DFT results

rev-vdW-DF2 gives subsurface interstitial O under the Al/Ru-terminated RuAl(110) surface (the most weakly bound atom of an adsorbed layer of 5.3 O atoms/nm² (4 per cell), with the others left on the surface, most stable site 2.15 to 4.3 Å deep) a height of the oxygen atom over the uppermost atoms of the pristine surface of -3.62 Å, a distance from the oxygen atom to its nearest aluminum neighbor of 1.83 Å, a distance from the oxygen atom to its nearest ruthenium neighbor of 2.04 Å, a shortest distance from this oxygen atom to another oxygen atom of the layer of 5.86 Å and an atoms-in-molecules (AIM) charge of oxygen of -1.39 e.